MgB<sub>9</sub>N in R-3m, #166; DD-r2SCANH; excess of the least direct gap over the band gap by DD-r2SCANH 0.04 eV
GaY<sub>3</sub>S<sub>6</sub> in Cmc2<sub>1</sub>, #36; DD-r2SCANH with spin-orbit coupling; excess of the least direct gap over the band gap by DD-r2SCANH 0.03 eV
SrIn2O4 in Pnma; DD-r2SCANH with spin-orbit coupling; excess of the least direct gap over the band gap by DD-r2SCANH 0.06 eV
Sr<sub>2</sub>SF<sub>2</sub> in P-3m1, #164; DD-r2SCANH with spin-orbit coupling; excess of the least direct gap over the band gap by DD-r2SCANH 0.02 eV
CaGa2B2O7 in Cmcm; DD-r2SCANH with spin-orbit coupling; excess of the least direct gap over the band gap by DD-r2SCANH 0.00 eV
CdMg<sub>2</sub>Te<sub>3</sub> in Cc, #9; DD-r2SCANH with spin-orbit coupling; excess of the least direct gap over the band gap by DD-r2SCANH 0.00 eV
Sc<sub>5</sub>YN<sub>6</sub> in C2/m, #12; DD-r2SCANH with spin-orbit coupling; excess of the least direct gap over the band gap by DD-r2SCANH 0.83 eV
IrAgS<sub>2</sub> in P2<sub>1</sub>/m, #11; DD-r2SCANH with spin-orbit coupling; excess of the least direct gap over the band gap by DD-r2SCANH 0.25 eV
SnInCuSe<sub>4</sub> in I-4, #82; DD-r2SCANH with spin-orbit coupling; excess of the least direct gap over the band gap by DD-r2SCANH 0.00 eV
WTaNaO<sub>6</sub> in Imma, #74; DD-r2SCANH with spin-orbit coupling; excess of the least direct gap over the band gap by DD-r2SCANH 0.15 eV
LiC<sub>5</sub>O<sub>4</sub>NH<sub>8</sub> in P1, #1; DD-r2SCANH; excess of the least direct gap over the band gap by DD-r2SCANH 0.00 eV
BaBi2O4 in C2/m; DD-r2SCANH with spin-orbit coupling; excess of the least direct gap over the band gap by DD-r2SCANH 0.03 eV
HfTl<sub>2</sub>Se<sub>3</sub> in P2<sub>1</sub>/m, #11; DD-r2SCANH with spin-orbit coupling; excess of the least direct gap over the band gap by DD-r2SCANH 0.20 eV
Ca<sub>2</sub>SrO<sub>3</sub> in P-3m1, #164; DD-r2SCANH with spin-orbit coupling; excess of the least direct gap over the band gap by DD-r2SCANH 0.31 eV
TiNaCsO<sub>3</sub> in Cmcm, #63; DD-r2SCANH with spin-orbit coupling; excess of the least direct gap over the band gap by DD-r2SCANH 0.06 eV
Rb<sub>2</sub>C<sub>2</sub>O<sub>4</sub> in Pbam, #55; DD-r2SCANH with spin-orbit coupling; excess of the least direct gap over the band gap by DD-r2SCANH 0.00 eV